- alpha-cristobalite SiO2 (101) surface carrying 4.9 × 10¹⁴ single silanols/cm², band of the Si-Cl stretch of Cl bonded to Si (mixed with the skeletal bend at Si bonded to two C, Cl and O; one mode per cell) at the reacting site after the step O-H* + SiMe3Cl → O-SiMe2Cl* + CH4, cell area 1.6 nm²: PBEsol (remark: the product may have lower forms) mean bond distance of the stretching bonds 2.125 Å
- unpassivated Ge(100) reconstructed into asymmetric dimers with p(2×2) periodicity, band of the Hf-Cl stretch of Cl bonded to Ge and Hf (one mode per cell) at the reacting site after the step HfCl4 → HfCl3* + Cl*, cell area 1.3 nm²: PBEsol (remark: the product may have lower forms) mean bond distance of the stretching bonds 2.430 Å
- 2×1 Si(001) surface (clean except at the reaction site), band of the Ge-H stretch of GeH bonded to three Si (2 modes per cell) at the reacting site before the step H* + H* → H2(g) (at neighbouring atoms of two dimers in one row (Ge-H and Ge-H)), cell area 2.4 nm²: rev-vdW-DF2 mean bond distance of the stretching bonds 1.553 Å
- β-phase Si3N4 (0001) surface with areal densities of 6.0 NH2/nm² and 6.0 NH/nm², band of the antisymmetric N-H stretch of weakly hydrogen-bonded NH2 bonded to Si (5 modes per cell) at the reacting site before the step N-H* + Hf(NMe2)4 → N-Hf(NMe2)3* + HNMe2, cell area 1.5 nm²: r2SCAN+rVV10 mean bond distance of the stretching bonds 1.011 Å, Cartesian harmonic force constant k coupling the two atoms along their bond 41.8 eV/Å², d(H···N) 2.24 Å
- hydroxylated α-Al2O3(0001) surface with 15.3 bridging OH groups per nm², band of the antisymmetric Hf-O stretch of O bonded to two Al and Hf (mixed with the skeletal bend at Al bonded to six O; one mode per cell) at the reacting site after the step O-H* + O-HfCl3* → (O)2HfCl2* + HCl (earlier: HfCl4 binds at O-H and loses Cl as HCl), cell area 1.4 nm²: PBEsol (remark: the product may have lower forms) mean bond distance of the stretching bonds 1.923 Å
- OH-covered monoclinic HfO2(-111) (2.3 terminal OH nm⁻², 2.3 bridging OH nm⁻²), band of the O-C stretch of CH3 bonded to O (the lower in wavenumber of 2 such; 2 modes per cell) at the reacting site after the step O-H* + Hf(OMe)4 → O-Hf(OMe)3* + MeOH, cell area 1.3 nm²: r2SCAN+rVV10 (remark: the product may have lower forms) mean bond distance of the stretching bonds 1.432 Å, Cartesian harmonic force constant k coupling the two atoms along their bond 19.2 eV/Å², portion of the band attributable to the stated motion 66 %
- AlN(0001) covered by 3/4 ML OH + 1/4 ML H2O at Al atop sites, band of the O-H stretch of hydrogen-bonded OH2 bonded to Al (the 3rd highest in wavenumber of 6 such; one mode per cell), cell area 1.0 nm²: PBEsol (remark: the slab has an unscreened polarization field) mean bond distance of the stretching bonds 1.030 Å